B2CoFe2Pt (Fmm2)
functional: GGA-PBEsol
density of states within about 0.4 eV of the Fermi level: 0.838 states/eV per atom
spin polarisation near the Fermi level: -40.17 %
largest spin moment on one atom: 2.055 μB

Cu8In3Sn (Cm), neutral copper vacancy (site 4 of 4), 36-atom host supercell
functional: GGA-PBEsol
density of states within about 0.4 eV of the Fermi level: 0.260 states/eV per atom